LC-ωPBE gives a neutral vacant Gd site (Va_Gd) in perovskite GdInO3 (40-atom supercell) (remark: doubtful: the run may have ended in a false, metastable or unconverged electronic or spin state) a total spin magnetic moment of the cell of 46 μB.

DFT-LDA predicts that Ge replacing B (Ge_B) in Al2BP2As (#119) (1 out of 5) (remark: doubtful) has a total spin magnetic moment of the cell of 0.100 μB and a maximum local spin moment of 0.013 μB.